Simulation summary

## unsupported 5-cation-layer (111) slab cleaved from ferroelectric o-HfO₂ (Pca21), polar axis c, with 1 HF taken up on each face per 45 Å² cell
one-shot HSE06 on r2SCAN+rVV10 orbitals and geometries results
remark: not checked against measurements; includes the effect of the field from its faces' net charge
excess energy per surface area (mean of both faces, relative to the crystal and free HF at 0 K): 0.630 J/m²
energy relative to the bulk monoclinic (P21/c) phase and free HF at 0 K: 248.5 meV per cation
energy change from the bare film (per HF taken up, negative if favorable): -2.037 eV

## free-standing ZrO₂ slab (parent phase: tetragonal P42/nmc, orientation: (100), cation layers: 8), indexed on a 3.6 × 3.6 × 5.2 Å cell, at -1.5% biaxial strain, bare
r2SCAN on r2SCAN+rVV10 geometries results
remark: not checked against measurements; the film left that phase as it relaxed, and what it became depends on the search
excess energy per surface area (mean of both faces, relative to the equally strained crystal): 1.317 J/m²
energy relative to the bulk monoclinic (P21/c) phase without strain: 473.9 meV per cation
magnitude of the difference between its faces' vacuum levels: 0.00 eV

## unsupported 3-cation-layer Hf₀.₅Zr₀.₅O₂ (011) slab cleaved from the antipolar Pbca phase, indexed on a 10.0 × 5.2 × 5.1 Å cell, Hf and Zr in alternate planes, bare
one-shot HSE06 on r2SCAN+rVV10 orbitals and geometries results
remark: not checked against measurements; the film left that phase as it relaxed, and what it became depends on the search
excess energy per surface area (mean of both faces, relative to the crystal): 1.331 J/m²
energy relative to the bulk monoclinic (P21/c) phase: 1065.5 meV per cation

## a free-standing (0001) film of 4 cation layers cut from hexagonal (P-3m1) La2O3, indexed on a 3.9 × 3.9 × 6.1 Å cell, 2×2 cell, with 3 H2O taken up on each face per 53 Å² cell
one-shot HSE06 on r2SCAN+rVV10 orbitals and geometries results
remark: not checked against measurements; the film left that phase as it relaxed, and what it became depends on the search; the phase may yet survive in DFT
excess energy per surface area (mean of both faces, relative to the crystal and free H2O at 0 K): -0.434 J/m²
energy relative to the bulk hexagonal (P-3m1) phase and free H2O at 0 K: -181.1 meV per cation